Calculated properties

- Sn ad-cluster of 2 atoms on Si(111) with full H termination, one H to each top Si atom: r2SCAN+rVV10 (remark: this method missed its lab check; reactions weren't searched for, so a lower one may exist) ΔE (surface-bond-breaking vs lowest-energy intact configuration) -1.02 eV
- In-Ga-Zn oxide (amorphous, 1:1:4 metal atomic ratio), O atom (bonded to 1 In and 3 Zn at 1.96 to 2.16 Å), defect-free, melt-quenched sample 4: LAK on r2SCAN geometries (remark: such values missed their lab check; a learned potential made the glass) ¹⁷O quadrupolar coupling constant C_Q -2.05 MHz
- monoclinic Ga₂O₃, Al_{Ga} defect, 4i Wyckoff site, 4 O neighbours, mean distance 1.85 Å: DD-RSH-CAM (remark: this charge state isn't settled) r_min(Al–O), charge state q = +2 1.69 Å, off-center distance of the Al dopant, charge state +2 0.42 Å, r_min(Al–O), charge state q = +1 1.73 Å, off-center distance of the Al dopant, charge state +1 0.23 Å, r_min(Al–O), charge state q = 0 1.76 Å, off-center distance of the Al dopant, charge state 0 0.01 Å
- MoF6 adsorbed on amorphous SiO2 with 2.1 OSiMe3 and 2.1 OH per nm², coverage 0.69 per nm², reacted: split into MoCH3F5 (with CH3 from the surface, unbound) and F (on Si), 1 Mo-F bond opened: ωB97M-V//r2SCAN+rVV10 (remark: not checked against measurements; one small patch, and a learned potential made the glass; the surface is metastable, as it has a lower form; other products may be lower) reactive adsorption energy E_ads vs. gas-phase adsorbate (more negative = stronger binding) -1.18 eV